r²SCAN gives Ru$_2$LaGe$_2$ (space group I4/mmm) a mean energy of a set of vacancies of 2.54 eV. r2SCAN+D4 predicts that Ge$_2$Te$_3$ (space group R-3m) has a density of 6.32 g/cm³, an energy above competing phases of 53 meV/atom and a states at Fermi level of 0.54 per eV per atom. r²SCAN gives Ni$_2$Y$_3$Si$_2$I (space group P6$_3$/mmc) a shear modulus of 38 GPa and a Young's modulus of 97 GPa. HSE gives AgZnGaTe3 (space group C2221) a calculated band gap of 1.46 eV. r²SCAN gives the (10-11) surface plane of IrMgB (space group P6$_2$22) a surface energy of 1.81 J/m2. r2SCAN+rVV10 predicts that La$_2$SiF$_2$ (space group P-3m1) has a net magnetic moment of 0.00 μB/atom. HSE predicts that Ag2Mg3Cd2I12 (space group P2/m) has a calculated band gap of 3.30 eV. r²SCAN gives BeMgSi$_2$C$_3$ (space group P6$_3$/mmc) a formation energy of -0.14 eV/atom. r²SCAN predicts that the (20-1) surface plane of GaIr$_2$ (space group P2/m) has a work function of 5.13 eV. Experimentally, BaAg2GeS4 (tetragonal, I-42m) has a density of 4.898 g/cm³ (calculated from X-ray cell). r2SCAN+rVV10 predicts that BaAg2GeS4 (space group I222) has a density of 4.93 g/cm³, an energy above competing phases of -33 meV/atom and a cohesive energy of 4.05 eV/atom. r2SCAN+U+rVV10 predicts that ScCu$_3$O$_6$ (space group C2/m) has a net magnetic moment of 0.00 μB/atom. HSE predicts that SnSb$_2$Te$_4$ (space group R-3m) has a calculated band gap of 0.31 eV. r²SCAN gives AlRuLu$_2$ (space group Fm-3m) a volume of 19.8 Å³/atom. In experiments on CuBaTeF (P4/nmm), the band gap is 2.3 eV (298 K, bulk sample). HSE predicts that CuBaTeF (space group P4/nmm) has a calculated least direct gap of 1.94 eV and a calculated band gap with spin-orbit coupling of 1.72 eV. r2SCAN+rVV10 predicts that Ni$_3$Ce$_3$Sb$_4$ (space group I-43d) has a shear modulus of 61 GPa and a Young's modulus of 153 GPa. r²SCAN gives TiZr$_2$N$_3$ (space group I4/mmm) a volume of 11.3 Å³/atom.